First-principles data

wurtzite gallium(III) nitride [P6<sub>3</sub>mc], Rh<sub>Ga</sub>, charge +1, spin 1/2, about C1 symmetry, nucleus: Ga with 4 N at 1.93 to 1.98 Å, 3.25 Å from the atom with the most spin / HSE06 (remark: the isotropic part lacks core polarization) / ⁶⁹Ga A-tensor eigenvalue of least magnitude: 27.9 MHz / ⁶⁹Ga A-tensor eigenvalue of intermediate magnitude: 29.2 MHz / ⁶⁹Ga A-tensor eigenvalue of largest magnitude: 37.2 MHz